Crystal	Case	Method	Shortest Ti–Cl bond length [Å]	Longest Ti–Cl bond [Å]	Adsorbate–surface Ti–O bond length [Å]	z − z(top heavy atom of the adsorbate-free surface) [Å]
bare monoclinic HfO2(-111)	Ti atom (bonded to 4 Cl, and to O of the surface) of intact adsorbed TiCl4, coverage 0.76 per nm²	r²SCAN+rVV10	2.19	2.54	1.75	1.5